DFT results

Formula; Symmetry; Functional; Result
rhombohedral Sr2Pt6SiAs; R-3m; r2SCAN; "interband ε2 (3 eV) 12; interband ε2 (5 eV) 4.9"
tetragonal Sc2IrPd3Sn4; P-4m2; r2SCAN; "interband ε2 (3 eV) 9.7; interband ε2 (5 eV) 7.0"
tetragonal HfTi2Ag; P4/mmm; r2SCAN; "interband ε2 (3 eV) 12; interband ε2 (5 eV) 6.1"
Hf2MoCu; Fm-3m; r2SCAN; "interband ε2 (3 eV) 11; interband ε2 (5 eV) 11"
orthorhombic Hf3NbC4; Cmmm; r2SCAN; "interband ε2 (0.5 eV) 8.6; interband ε2 (0.75 eV) 8.0; interband ε2 (1 eV) 7.0; interband ε2 (1.25 eV) 6.4; interband ε2 (1.5 eV) 6.3; interband ε2 (2 eV) 9.7"
orthorhombic YIr2B2; Fddd; r2SCAN; "interband ε2 (3 eV) 12; interband ε2 (5 eV) 8.1"
Ca5Cu3; P4/mmm; r2SCAN; "interband ε2 (3 eV) 3.8; interband ε2 (5 eV) 3.6"
CaYNi2In4; Amm2; r2SCAN; "interband ε2 (0.5 eV) 51; interband ε2 (0.75 eV) 36; interband ε2 (1 eV) 26; interband ε2 (1.25 eV) 21; interband ε2 (1.5 eV) 22; interband ε2 (2 eV) 19"
LuAuIn; P-62m; r2SCAN; "interband ε2 (0.5 eV) 13; interband ε2 (0.75 eV) 9.5; interband ε2 (1 eV) 28; interband ε2 (1.25 eV) 37; interband ε2 (1.5 eV) 43; interband ε2 (2 eV) 19"
LaMg3; P63/mmc; r2SCAN; "interband ε2 (3 eV) 7.6; interband ε2 (5 eV) 5.5"
Zr2Co3Ga; P63/mmc; r2SCAN; "interband ε2 (0.5 eV) 86; interband ε2 (0.75 eV) 64; interband ε2 (1 eV) 50; interband ε2 (1.25 eV) 38; interband ε2 (1.5 eV) 40; interband ε2 (2 eV) 28"
orthorhombic Ti6Ir5Cu; Cmmm; r2SCAN; "interband ε2 (3 eV) 21; interband ε2 (5 eV) 14"